DFT results

* ThMn2Co3(10-11) [P6/mmm, no. 191]: DFT (r2SCAN) surface energy 1.88 J/m²
* Ge12Sb6NTe24 [P1], no spin: r2SCAN+rVV10 density 6.10 g/cm³, cohesive energy 3.00 eV/atom, states at Fermi level 0.406 per eV per atom